DFT results

According to revTPSS, WPt₃Ag₂ in P4/mmm has an electronic DOS in a window of about ±0.4 eV centered on the Fermi energy of 0.602 states/eV per atom.
According to r2SCAN, substitutional tungsten on the scandium site (W_Sc) in AlB2-type ScB₂ (1 in 8) has an electronic DOS in a window of about ±0.4 eV centered on the Fermi energy of 0.208 states/eV per atom.
According to vdW-DF3-opt1, BaMg6Ag4 in P-6m2 has an electronic DOS in a window of about ±0.4 eV centered on the Fermi energy of 0.541 states/eV per atom.
At the PBEsol level, Lu substituting for Y in YTaN2 in R-3m (1 in 7) shows an electronic DOS in a window of about ±0.4 eV centered on the Fermi energy of 0.325 states/eV per atom.
At the OFR2 level, a neutral Y vacancy in Y3GaO in Pm-3m (40-atom cell) shows an electronic DOS in a window of about ±0.4 eV centered on the Fermi energy of 0.559 states/eV per atom.
According to r2SCAN, the neutral phosphorus vacancy (V_P) in tetragonal GeP (32-atom cell) has an electronic DOS in a window of about ±0.4 eV centered on the Fermi energy of 0.245 states/eV per atom.
At the HSE06 level, CaYAgCu in F-43m shows an electronic DOS in a window of about ±0.4 eV centered on the Fermi energy of 0.625 states/eV per atom.
At the r2SCAN level, Ti substituting for Mn (site 1 of 5) in Mn14FeCo in P4/mmm (1 in 28) (remark: doubtful) shows an electronic DOS in a window of about ±0.4 eV centered on the Fermi energy of 0.740 states/eV per atom, a spin polarization near the Fermi level of -24.60 %, a net magnetic moment of the simulation cell (spin only) of 42.17 Bohr magnetons and a max. atomic spin moment m_s of 4.029 Bohr magnetons.
According to PBEsol, Cu substituting for Pd (next to 8 Ag and 4 Pd) in Pd4Ag5 in C2/m (1 in 16) has an electronic DOS in a window of about ±0.4 eV centered on the Fermi energy of 0.452 states/eV per atom.
According to r²SCAN+rVV10, substitutional hafnium on the tin site (Hf_Sn) in alpha-SnO in P4/nmm (1 in 16) has an electronic DOS in a window of about ±0.4 eV centered on the Fermi energy of 0.115 states/eV per atom.
According to r²SCAN+D3(BJ), a neutral Se interstitial in TaMo2S3Se3 in Cm (27-atom cell) has an electronic DOS in a window of about ±0.4 eV centered on the Fermi energy of 0.213 states/eV per atom.
According to MS0, a neutral Pt-on-Mg antisite in MgWPt2 in P4/mmm (32-atom cell) has an electronic DOS in a window of about ±0.4 eV centered on the Fermi energy of 0.470 states/eV per atom.
According to BEEF-vdW, ordered ScP₀.₂₅As₀.₂₅Sb₀.₅ in P2/m has an electronic DOS in a window of about ±0.4 eV centered on the Fermi energy of 0.234 states/eV per atom.
At the PBEsol level, the neutral silver vacancy (V_Ag) in Fr₂AgF₆ in Fm-3m (36-atom cell) (remark: doubtful: the average over energy may be far from the value at the Fermi level itself, and can even change the other way) shows an electronic DOS in a window of about ±0.4 eV centered on the Fermi energy of 1.518 states/eV per atom.
According to LDA, Si substituting for Ga (5-fold site) in SrPtGa3 in C2/c (1 in 18) has an electronic DOS in a window of about ±0.4 eV centered on the Fermi energy of 0.340 states/eV per atom.
According to HSE06, neutral interstitial oxygen (Oᵢ) in AgCuAl₆ in Fm-3m (32-atom cell) has an electronic DOS in a window of about ±0.4 eV centered on the Fermi energy of 0.301 states/eV per atom.
At the HSE06 level, substitutional iridium on the platinum site (Ir_Pt) (next to 4 Ge, 3 Pd and 3 Pt) in PdPt₂NiGe₂ in P3m1 (1 in 12) shows an electronic DOS in a window of about ±0.4 eV centered on the Fermi energy of 0.280 states/eV per atom.
According to GAM, La₈As₃NS₃ in R-3m has an electronic DOS in a window of about ±0.4 eV centered on the Fermi energy of 1.138 states/eV per atom.
At the PBEsol level, a neutral Mg vacancy (site 3 of 4) in Mg3Y2 in P4/mmm (40-atom cell) shows an electronic DOS in a window of about ±0.4 eV centered on the Fermi energy of 0.890 states/eV per atom.
At the r2SCAN level, the neutral oxygen vacancy (V_O) (site 2 of 2) in Sr₃Ag₂Fe₂O₅S₂ in I4/mmm (28-atom cell) (remark: not the ground state) shows an electronic DOS in a window of about ±0.4 eV centered on the Fermi energy of 0.162 states/eV per atom, a spin polarization near the Fermi level of -73.70 %, a net magnetic moment of the simulation cell (spin only) of 17.5 Bohr magnetons and a max. atomic spin moment m_s of 3.733 Bohr magnetons.
At the OFR2 level, substitutional zinc on the platinum site (Zn_Pt) in Pt₂Al₃ in P-3m1 (1 in 18) shows an electronic DOS in a window of about ±0.4 eV centered on the Fermi energy of 0.176 states/eV per atom.
At the HSE06 level, a neutral gold-on-indium antisite (Au_In) (9-fold site) in Ni₃AuIn₂ in P-6m2 (36-atom cell) shows an electronic DOS in a window of about ±0.4 eV centered on the Fermi energy of 0.460 states/eV per atom.
According to MS-PBEl, the neutral platinum vacancy (V_Pt) (next to 4 Pt and 8 Rh) in Rh₂Pt₃ in I4/mmm (45-atom cell) has an electronic DOS in a window of about ±0.4 eV centered on the Fermi energy of 1.439 states/eV per atom.
According to HSE06, the neutral hafnium vacancy (V_Hf) (site 1 of 2) in Hf₂ZrN₂ in R3m (35-atom cell) (remark: doubtful: the average over energy may be far from the value at the Fermi level itself, and can even change the other way) has an electronic DOS in a window of about ±0.4 eV centered on the Fermi energy of 0.401 states/eV per atom.